| Crystal | Symmetry | System | Theory | Result |
|---|---|---|---|---|
| W2Nb | Cmcm | - | r²SCAN | longest distance from Nb to its first shell of neighbours 2.816 Å |
| GaB4As3PSb | P1 | -2.4% [100] uniaxial strain | r²SCAN | energy relative to the unstrained cell 5.600 meV/atom; uniaxial stress, positive in tension -4.731 GPa |